Simulation summary

trigonal BaZnBe2B2O6F2 (P-3) by hybrid DFT (HSE06) → electronic dielectric constant 2.80, frequency of the softest optical mode at the Brillouin-zone center 93 1/cm, top of the phonon spectrum at Γ with the LO–TO correction applied 1402 1/cm
SnGeS2 (Pmc21) by r2SCAN+rVV10 → magnetic moment 0.0 μB/atom
AuGe5Te4 (R-3m) by DFT (r2SCAN) → resistivity–mean free path product 18.1 10⁻¹⁶ Ω m², ρλ along the best axis 16.4 10⁻¹⁶ Ω m², resistivity–mean free path product along the least favorable axis 19.0 10⁻¹⁶ Ω m², degree of current spin polarization (negative when minority-spin dominated) 0.00 %
tetragonal GaAgGeSiP4 (I-4), carriers: holes, per-atom: 0.1 by DFT (r2SCAN) → r2SCAN-calculated critical temperature for superconductivity at a hole doping level of 0.1 per atom 7.8 K, anisotropic Tc at a doping of 0.1 holes per atom (r2SCAN) 8.4 K, r2SCAN electron-phonon coupling constant λ at a doping of 0.1 holes per atom 0.83, logarithmic average phonon frequency ω_log at 0.1 holes per atom in r2SCAN 14.4 meV
Cu2CdO4 (I41/a), temperature: 900, bands: hse06, carriers: electrons, doping: 19 by strained cells' stresses (r2SCAN) → longitudinal elastic modulus (AMSET input) 224 GPa
monoclinic TiMnGdNaO6 (Pc) by DFT (r2SCAN) → mass per unit volume 5.93 g/cm3, ΔE vs. competing phases 21 meV/atom, E_coh 5.89 eV/atom
TaSbO4 (Pna21), gap: HSE06, wavelength: 193, period: 100, width: 30, height: 150 by an index that was given by hand (remark: with an index that was given by hand) → WGP extinction ratio at 193 nm 59.5 dB, transmittance of the wire-grid polariser at a wavelength of 193 nm 28 %, index of refraction of the film at 193 nm 2.21, 193 nm k value of the film 1.18
WO3 (P31m), (10-10) surface by DFT (r2SCAN) → surface energy per unit area 0.5 J/m2